Calculated properties

m-zirconia, complex formed by a F-on-O substitution and a Zr vacancy, charge -3, on the O site with 3 Zr at 2.05 to 2.16 Å, atom: O with 3 Zr at 2.04 to 2.17 Å, 2.5 Å from the defect / r²SCAN ΔSCF (remark: such values missed their lab check) / O 1s BE shift referenced to the same crystallographic site in the pristine host: -1.22 eV / O 1s XPS chemical shift vs. the mean of all oxygen sites in the defect-free crystal: -1.00 eV / initial-state term of ΔEB(O 1s) (defective minus perfect crystal, same site): -1.19 eV / core-hole screening component of the oxygen 1s XPS chemical shift vs. the same crystallographic site in the defect-free crystal: -0.03 eV
non-crystalline SiO2 with 4.1 surface OH groups per square nanometer, reaction O-H* + Mo(NtBu)2(NMe2)2 → O-Mo(NtBu)2(NMe2)* + HNMe2 (Mo(NtBu)2(NMe2)2 = bis(tert-butylimido)bis(dimethylamido)molybdenum) at a full inhibitor layer of butylphosphonic acid (bound by BuPO3H2 + OH* → PC4H10O3* + H2O; 3.4 per nm²), less one molecule per cell,, 1.45 nm² supercell / optB88-vdW//r²SCAN+rVV10 (remark: not checked against measurements; one patch of a glass that a learned potential made; the slab has a lower form) / reaction energy from the separated reactants to the adsorbed products: -0.74 eV / overall energy change of reaction from isolated reactants to isolated products: 0.54 eV
am-InGaZnO4, O atom (of a hydroxyl; neighbours Zn at 1.99 Å (which has 4 O), Zn at 2.00 Å (4 O), In at 2.32 Å (4 O); H at 0.972 Å; 0.97 Å from the defect) at interstitial H (charge -1; as a hydroxyl; nearest metals Zn at 2.3 Å, Zn at 2.5 Å, Zn at 2.6 Å, In at 2.7 Å and Ga at 3.3 Å) / LAK ΔSCF on r²SCAN geometries (remark: a learned potential made the glass; it may ionize in a larger cell; metals trap two of the electrons, and in HSE06 such forms are almost never as stable as charge +1; without the cell's charged background, about 0.2 eV higher per unit of positive charge) / O 1s core-level shift (CLS) from the mean O binding energy in the pristine film: 1.08 eV
ZnCl* → Zn* + Cl* on Cu(111) / harmonic transition-state theory on RPBE//rev-vdW-DF2 / log10 of the forward rate coefficient in s⁻¹ at 200 °C: 5.8 / log10 of the forward rate coefficient in s⁻¹ at 300 °C: 6.9 / log10 of the forward rate coefficient in s⁻¹ at 400 °C: 7.7 / log10 of the site-normalized backward rate constant in s⁻¹ at unit coverages, 300 °C: 12.6
bare (101) surface of anatase TiO2, surface O atom (bonded to 3 Ti, and to Hf of the adsorbate; 1.2 Å below the adsorbate-free surface's top heavy atom; one of 2 alike) beside the adsorbed product of the step HfCl3* → HfCl2* + Cl* (earlier: HfCl4 dissociates at its bond to Cl), θ = 0.86 nm⁻² / PBEsol ΔSCF on r²SCAN+rVV10 geometries (remark: its lab check passed, but had no case like this; the product may have lower forms) / O 1s XPS binding energy referred to the vacuum level of the surface before adsorption and calibrated to a single measured peak: 535.92 eV / O 1s BE shift from the substrate signal: 0.25 eV
GaN (P63mc), Sc on Ga's site at the inversion domain boundary of the type IDB* on (10-10), charge 0 / r2SCAN / scandium Bader net charge at the nearest site to the fault plane: 1.90 e / shortest interatomic distance from Sc at the site adjacent to the fault plane (closest site): 2.045 Å / Bader charge on Sc in the bulk-like region far from the fault: 1.90 e / nearest-neighbor distance of Sc far from the fault: 2.053 Å / V_rel (far from the fault): 5.7 Å^3
two-atom system of uncharged Cl and Ba in free space, classical trajectories on the repulsive branch of the lowest potential curve found, Cl impinging on stationary Ba, laboratory impact energy / scalar-relativistic r²SCAN (remark: not checked against measurements) / cross-section for nuclear stopping at an energy of 126 eV: 201 eV Å² / cross-section for nuclear stopping at an energy of 377 eV: 356 eV Å² / cross-section for nuclear stopping at an energy of 1258 eV: 577 eV Å² / cross-section for nuclear stopping at an energy of 3774 eV: 837 eV Å²
Si0.5Ge0.5(100)-(2×1) with one H on each dimer atom, after exchanging 1.6 H per nm² for F, reaction H(surface) + 1/2 F2(g) → F(surface) + 1/2 H2(g), 1.23 nm² surface cell / rev-vdW-DF2//r²SCAN+rVV10 (remark: r2SCAN+rVV10 missed its lab check on metals; one random arrangement of the alloy) / ΔEr averaged over coverage from 0 to this value: -3.71 eV